Simulation summary

Within r2SCAN meta-GGA, rhombohedral W$_2$SrBa$_2$O$_9$ [R$\bar{3}$m] is found to have a ρ of 7.494 g/cc, a mean nearest-neighbour (NN) spacing of 2.081 Å, an a-axis lattice constant of 5.663 Å, a c lattice constant of 20.92 Å, an average distance between Ba and its 12 nearest neighbours of 2.894 Å and an average distance between Sr and its 12 nearest neighbours of 2.783 Å.

tetragonal gallium antimonide [P4$_2$/mnm] was studied in r2SCAN meta-GGA, where its ρ equals 5.210 g/cc, its mean nearest-neighbour (NN) spacing equals 2.643 Å, its a-axis lattice constant equals 7.498 Å, its c lattice constant equals 4.342 Å and its mean Sb-site bond distance (CN = 4) equals 2.663 Å. Experimentally, GaSb (zincblende, F-43m) has a density of 5.613 g/cm³.

Within r2SCAN meta-GGA, tetragonal Ru$_2$HfB$_2$ [I4/mmm] is found to have a ρ of 11.11 g/cc, a mean nearest-neighbour (NN) spacing of 2.204 Å, an a-axis lattice constant of 3.737 Å, a c lattice constant of 8.609 Å and a mean Ru-site bond distance (CN = 4) of 2.227 Å.

HfAuIn [P4/nmm] was studied in r2SCAN meta-GGA, where its ρ equals 12.86 g/cc, its mean nearest-neighbour (NN) spacing equals 2.920 Å, its a-axis lattice constant equals 3.458 Å, its c lattice constant equals 10.59 Å and its d$_{min}$(Au–any atom) equals 2.858 Å.

cubic YCa$_3$ [Pm$\bar{3}$m] was studied in r2SCAN meta-GGA, where its ρ equals 2.154 g/cc, its mean nearest-neighbour (NN) spacing equals 3.848 Å, its a-axis lattice constant equals 5.442 Å and its mean Ca-site bond distance (CN = 12) equals 3.848 Å.

orthorhombic ordered Hg$_{0.25}$Mg$_{0.75}$Se$_{0.25}$Te$_{0.75}$ [Amm2] was studied in HSE06 hybrid DFT, where its ρ equals 4.745 g/cc, its mean nearest-neighbour (NN) spacing equals 2.709 Å, its a-axis lattice constant equals 4.508 Å, its unit cell dimension b equals 9.008 Å, its c lattice constant equals 12.67 Å and its average distance between Mg and its 4 nearest neighbours equals 2.741 Å.

Within r2SCAN meta-GGA, Li2GeSe3 [Imm2] is found to have a ρ of 3.795 g/cc, a mean nearest-neighbour (NN) spacing of 2.396 Å, an a-axis lattice constant of 3.918 Å, a unit cell dimension b of 12.11 Å, a c lattice constant of 5.964 Å and a mean Li-site bond distance (CN = 4) of 2.536 Å.

tetragonal Sn$_2$VNb$_5$ [P$\bar{4}$m2] was studied in r2SCAN meta-GGA, where its ρ equals 8.628 g/cc, its mean nearest-neighbour (NN) spacing equals 2.680 Å, its a-axis lattice constant equals 5.245 Å, its c lattice constant equals 5.267 Å and its mean V-site bond distance (CN = 14) equals 3.047 Å.